Compound & Case & Theory & Remark & Energy of the segregated solute minus that of the solute on a substitutional site in bulk WSi₂ [eV] \\
\hline
C11b WSi₂ with Ti substituted on Si sites at the (114)[11̄0] symmetric tilt grain boundary & substituting on the most open Si site, one solute atom per 0.82 nm² & r2SCAN & not checked against measurements & -1.40 \\